{"compound": "Sr2ZrHfO6", "space_group": "Amm2", "method": "r²SCAN", "computed band gap [eV]": 4.18}